Formula	Symmetry	Case	Theory	Result
Fe$_5$Ge$_2$	Ibam	(001) in-plane biaxial strain of -1%	GGA-PBEsol	largest Fe–ligand distance in the first coordination shell 2.822 Å; strain component in the direction normal to (001) 1.107 %
Cu$_7$MgO$_8$	Cm	-	GGA-PBEsol	heat of formation -0.73 eV/atom